First-principles data

LiCd2GaSe3S (space group Cm) was studied in HSE, where its theoretical band gap equals 2.52 eV.

Within HSE, the (001) surface of BaPtAl₂ (space group Cmcm) (film thickness 7.3 Å) is found to have a theoretical band gap of 0.00 eV.

The (010) surface of SnTaNbO₆ (space group Cm) (film thickness 7.7 Å) was studied in HSE, where its theoretical band gap equals 3.81 eV.

Within OFR2, AgRa₂ReO₆ (space group Fm-3m) is found to have a theoretical band gap of 0.88 eV.

Within HISS, the (010) surface of NbVO₅ (space group P2₁/m) (film thickness 3.7 Å) is found to have a theoretical band gap of 4.63 eV.

The (100) surface of ThCuAsO (space group P4/nmm) (3.9 Å film) was studied in SG4, where its theoretical band gap equals 0.00 eV.

Cd₄ZnSTe₄ (space group Imm2) was studied in PBEsol+D3(BJ), where its theoretical band gap equals 0.57 eV.

Co₃Si (space group I4/mcm) was studied in HSE, where its theoretical band gap equals 0.00 eV. Measurements on Co3Si (phase not stated) find a band gap of 0 eV (metallic, no gap).